Calculated properties

rutile GeO2 (P42/mnm), As on Ge's site next to a vacancy of Ge by HSE06 (remark: As_Ge–v_Ge can rearrange into a lower defect) → trap level Et − Ev (2-/3-) 1.77 eV, trap depth Ec − Et (2-/3-) 1.97 eV
rhombohedral InMo6S8 (01-12) (No. 148), S termination above half a layer of S and Mo by r2SCAN → surface energy σ 0.51 J/m²